DFT results

1. Sb4TeS5 (Pmn2_1), carriers: electrons: HSE06 hybrid DFT electron mass in HSE06 without spin-orbit coupling, in the lightest direction 0.18 mₑ, electron mass in HSE06 without spin-orbit coupling, in the heaviest direction 7.56 mₑ, assured density-of-states mass of the electrons in HSE06 without spin-orbit coupling 1.88 mₑ, complexity factor of the electrons in HSE06 without spin-orbit coupling 7.9, assured complexity factor of the electrons in HSE06 without spin-orbit coupling 7.8, least vertical distance from the electrons' band to the next, near its edge, in HSE06 without spin-orbit coupling 0.00 eV